First-principles data

We ran hybrid DFT (HSE06) on the neutral vanadium vacancy in TiVO4 in No. 30 (24-atom host supercell, chemical potentials taken from the elemental phases) (remark: doubtful: it includes the strain energy of another functional's geometry) and found that its defect formation energy is 9.44 eV.
When the neutral Sn vacancy in CuSnSb2 in No. 122 (32-atom host supercell, chemical potentials taken from the elemental phases) is calculated with PET-OMAD-S (machine-learned potential), the defect formation energy is 1.81 eV.
When the neutral Al vacancy (site 1 of 4) in WMoCuAl9 in No. 149 (36-atom host supercell, chemical potentials taken from the elemental phases) is calculated with DFT-PBEsol, the defect formation energy is 1.93 eV.
When the neutral Ge vacancy (3-fold site) in Sr2Au2Ge3 in No. 11 (28-atom host supercell, chemical potentials taken from the elemental phases) is calculated with r2SCAN+SOC (remark: doubtful: it includes the strain energy of another functional's geometry), the defect formation energy is 0.84 eV.
When the neutral O vacancy (next to 1 Cd, 2 Mg and 3 Zn) in MgCdZn2O4 in No. 10 (32-atom host supercell, chemical potentials taken from the elemental phases) is calculated with DFT-PBEsol, the defect formation energy is 4.00 eV.
When the neutral O vacancy (next to 6 Sc) in Sc3ZrO in No. 8 (30-atom host supercell, chemical potentials taken from the elemental phases) is calculated with vdW-DF (remark: doubtful: it includes the strain energy of another functional's geometry), the defect formation energy is 6.31 eV.
When a neutral H interstitial defect in MgY2Sn9 in No. 123 (24-atom host supercell, chemical potentials taken from the elemental phases) is calculated with BEEF-vdW (remark: doubtful: it includes the strain energy of another functional's geometry), the defect formation energy is 0.90 eV.
We ran optB88-vdW on the neutral P vacancy in Bi3PS3 in No. 11 (28-atom host supercell, chemical potentials taken from the elemental phases) (remark: doubtful: it includes the strain energy of another functional's geometry) and found that its defect formation energy is 1.19 eV.
When a neutral Sn vacancy (site 3 of 3) in AuCu6Sn5 in P-6m2 (36-atom cell, from the pure elements) is calculated with PET-OMat-S (machine-learned potential), the defect formation energy is 1.47 eV.
When neutral antisite Au on the Mg sublattice in Ca3Mg2Au3 in No. 193 (32-atom host supercell, chemical potentials taken from the elemental phases) is calculated with PET-OMat-S (machine-learned potential), the defect formation energy is -0.27 eV.
We ran PET-OMat-S (machine-learned potential) on the neutral Pd self-interstitial in LaPd8Cu4 in No. 12 (26-atom host supercell, chemical potentials taken from the elemental phases) and found that its defect formation energy is 2.10 eV.
We ran DFT-PBEsol on the neutral Ti vacancy (13-fold site) in Ti4MnCu in No. 123 (24-atom host supercell, chemical potentials taken from the elemental phases) and found that its defect formation energy is 3.64 eV.